Computed values

Formula; System; Functional; Remark; Result
splitting of chemisorbed CH2CH into adsorbed CH2C and a hydrogen adatom on Si-terminated TaSi2(10-12); -; r²SCAN+rVV10//rev-vdW-DF2; the same calculation in rev-vdW-DF2 missed its lab check; activation energy (Ea) relative to the adsorbed reactant state 0.98 eV
aqueous conversion of [Sc(C2H5O7P2)(OH)(H2O)3]⁻ (distorted octahedral, singlet, ligand bound by 2 phosphoryl O, protonated at alcohol O and phosphoryl O) to [Sc(C2H4O7P2)(H2O)4]⁻ (octahedral, singlet, ligand bound by 2 phosphoryl O, protonated at alcohol O); "balanced by liquid water; ligand, in any protonation state: 1-hydroxyethane-1,1-diphosphonate"; PBE0-D3(BJ)/SMD//B3LYP-D4 with no outer waters; not checked against measurements; ΔG⦵ at 25 °C 11.5 kJ/mol
vacancy of oxygen at the 180-degree domain wall on (010) in polar orthorhombic (Pca21) HfO2; with the tetragonal pattern reversed and the polar layers in register, which is locally Pbca, charge 0, defect at (0.25, 0.25, 0.25) of the non-polar parent's cell, 4-fold O site, one defect per 53 Å² of wall, wall moving with oxygen staying in its cation tetrahedron; LDA on r²SCAN+rVV10 geometries; not checked against measurements; "migration barrier for the domain-wall step through the defect, easier direction 1.968 eV; activation energy of the single wall step that crosses the defect, taken in the harder direction 1.979 eV; overall energy barrier for the domain wall to pass the defect, easier direction 2.014 eV; ΔE_barrier for the DW to pass the defect, overall, harder direction 2.020 eV; domain-wall motion barrier without the defect, for the same wall area 1.975 eV"
fragmentation of gaseous Sn(NCO)4 into Sn(NCO)3 and NCO⁻ upon electron capture; -; PBE0-D3(BJ)//ωB97X-D3(BJ); not checked against measurements; thermodynamic energy threshold E_thr at 0 K 0.06 eV